Calculated properties

a-Y$_{0.9}$Zr$_{0.1}$O$_{0.94}$N$_{0.4}$ on top of 4H-SiC was studied in dielectric-dependent PBE0 (remark: a learned potential made the glass), where its calculated band gap of the dielectric equals 3.75 eV.
a-La$_{2}$Si$_{2}$O$_{7}$ on top of 4H-SiC was studied in dielectric-dependent PBE0 (remark: a learned potential made the glass), where its calculated band gap of the dielectric equals 6.75 eV.
amorphous La0.6Al0.4O1.09N0.27 on 4H-SiC was studied in dielectric-dependent PBE0 (remark: a learned potential made the glass), where its calculated band gap of the dielectric equals 4.43 eV.
a-CaZrO$_{3}$ on top of 4H-SiC was studied in dielectric-dependent PBE0 (remark: a learned potential made the glass), where its calculated band gap of the dielectric equals 5.85 eV.